First-principles data

## NbZr/a-ZrO2 gate stack
r²SCAN results
remark: a learned potential made the glass; this method failed a lab check: effective work function on HfO₂
effective work function: 3.766 eV

## cubic antiperovskite K3OI (110)/monoclinic Ta2O5 (100)
r2SCAN+rVV10 results
work of separation: 1.22 J/m²
shortest distance across: 1.80 Å
interface dipole: -3.74 eV

## interface between Ti (0001) and LaOBr (001)
r2SCAN+rVV10 results
remark: this method failed a lab check: a work of adhesion's change between two substrates
work of separation: 0.81 J/m²
work of adhesion (at most twice the metal's surface energy): 0.81 J/m²
contact angle: 132 degrees

## cubic MgAu (110)/monoclinic Y2GeO5 (20-1) interface
r2SCAN+rVV10 with HSE06 band edges results
remark: this method failed a lab check: a barrier's change between two metals on one substrate
electron barrier: 1.40 eV
hole barrier: 4.46 eV

## film of cubic KNiF3 (100) on orthorhombic perovskite BaTiO3 (100)
r2SCAN+rVV10 with HSE06 band edges results
valence offset (film less substrate): -1.91 eV
conduction offset (film less substrate): 0.82 eV

## crystalline Ag/a-Al2O3 gate stack, with 4.5 interfacial O atoms per nm²
r²SCAN results
remark: a learned potential made the glass
work function of the parted electrode: 5.342 eV
unrelaxed work of separation: 1.778 J/m²

## I41md NbP(101) on Pmn21 AgCu2PS4(110)
r2SCAN+rVV10 results
remark: this method failed a lab check: work of separation
work of separation: 1.76 J/m²

## tetragonal AgTaF6 (110)/cubic PbTiO3 (110)
r2SCAN+rVV10 results
work of separation: 0.99 J/m²
shortest distance across: 1.86 Å
interface dipole: 1.90 eV

## a-Er2Zr2O7/GaN heterojunction
r2SCAN with hybrid band edges results
remark: a learned potential made the glass; 4f levels left out
hole barrier: 1.306 eV

## ZrBi in contact with ZnO (0001)
r²SCAN results
interface energy: -2.69 J/m²

## Pm-3m LuPd(110) on P3121 AlAsO4(01-12)
r2SCAN+rVV10 results
shortest distance across: 2.15 Å
interface dipole: -1.78 eV

## a-Be2Ga2O5/InP heterojunction
r²SCAN results
remark: a learned potential made the glass; this method failed its lab check
insulator density: 3.870 g/cm³
insulator's optical permittivity: 2.958

## LaSi on BeTe(001)
r²SCAN results
interface energy: -0.53 J/m²

## VSi3/a-ZrO2 gate stack
r2SCAN with HSE06 band edges results
remark: a learned potential made the glass; doubtful
hole barrier: 3.957 eV

## interface between NiAl (110) and Zr-terminated SrZrO3 (101)
r2SCAN+rVV10 results
spacing: 2.09 Å

## oP10-CrB4 (100)/trigonal La2O3 (0001) interface
r2SCAN+rVV10 with HSE06 band edges results
remark: this method failed a lab check: a barrier's change between two metals on one substrate
electron barrier: 1.83 eV
hole barrier: 3.45 eV

## interface between Ni (111) and PbF2 (110)
r2SCAN+rVV10 results
spacing: 2.09 Å

## YAg on O-terminated diamond(001)
r²SCAN results
interface energy: -7.35 J/m²

## hexagonal SrAg5 (11-21)/orthorhombic Si2N2O (110)
r2SCAN+rVV10 results
shortest distance across: 2.20 Å
interface dipole: -1.33 eV

## interface between Au (001) and Zr-terminated SrZrO3 (101)
r2SCAN+rVV10 results
remark: this method failed a lab check: a work of adhesion's change between two substrates
work of separation: 1.19 J/m²
work of adhesion (at most twice the metal's surface energy): 1.19 J/m²
contact angle: 98 degrees

## B in place of Si at the interface of SiO2 on Si(001), abrupt model, 1.69×10¹⁴ per cm²
HSE results
remark: an idealized interface; this method failed its lab check
segregation energy (from the interior of Si): -0.25 eV

## β-Ga2O3/β-(Al0.75In0.25)2O3 heterojunction, pseudomorphic on β-Al1.25In0.5Ga0.25O3(−201)
a dielectric-dependent hybrid + SOC results
electron barrier from the first layer into the second: 1.052 eV
computed first layer's gap: 4.957 eV
computed second layer's gap: 6.095 eV

## Ru3Be/a-HfO2 gate stack
r²SCAN results
remark: a learned potential made the glass
work function of the parted electrode: 4.429 eV
unrelaxed work of separation: 2.459 J/m²

## interface between Sn (100) and YAlO3 (001)
r2SCAN+rVV10 with HSE06 band edges results
electron barrier: 3.54 eV

## InNb on amorphous HfO2
r²SCAN results
remark: a learned potential made the glass; this method failed a lab check: effective work function on HfO₂
effective work function: 3.879 eV

## cubic FeCo (110)/tetragonal GeO2 (110) interface
r2SCAN+rVV10 with HSE06 band edges results
remark: this method failed a lab check: a barrier's change between two metals on one substrate
electron barrier: 0.67 eV
hole barrier: 3.08 eV

## interface between Fe (110) and Zr-terminated CaZrO3 (010)
r2SCAN+rVV10 results
remark: this method failed a lab check: a work of adhesion's change between two substrates
work of separation: 1.76 J/m²
work of adhesion (at most twice the metal's surface energy): 1.76 J/m²
contact angle: 112 degrees

## Ti in contact with O-terminated diamond (111)
r2SCAN with HSE06 band edges results
remark: this method failed its lab check
electron barrier: 3.65 eV
hole barrier: 1.65 eV

## I222 Ag2BaSnSe4(010) on R-3m KYS2(0001)
r2SCAN+rVV10 results
work of separation: 0.24 J/m²
shortest distance across: 3.32 Å
interface dipole: 2.03 eV

## W in contact with ZnO (10-10)
r2SCAN with HSE06 band edges results
remark: this method failed its lab check
electron barrier: 0.07 eV
hole barrier: 2.43 eV
measured: W on ZnO: Schottky barrier for electrons = 0.49 eV ((0001) face, UV ozone cleaned, air exposed; ideality factor 3.2, I-V)

## CrSi2-type TaGe2 (10-10)/SiO2 (100) [P41212]
r2SCAN+rVV10 results
shortest distance across: 1.89 Å

## film of cubic RuSi (110) on antiferroelectric PbZrO3 (100)
r2SCAN+rVV10 with HSE06 band edges results
valence offset (film less substrate): 1.26 eV
conduction offset (film less substrate): -1.58 eV